Calculated properties

## MgSnTe2 [R-3m, rhombohedral]
r²SCAN+rVV10 results
colour CIELAB (L*): 77
colour CIELAB (a*): 0.00
colour CIELAB (b*): 3
colour CIELAB (C*): 3

## Rh4Sn3Si [Pm]
DFT-r2SCAN results
colour CIELAB (L*): 78
colour CIELAB (a*): -1
colour CIELAB (b*): 5
colour CIELAB (C*): 5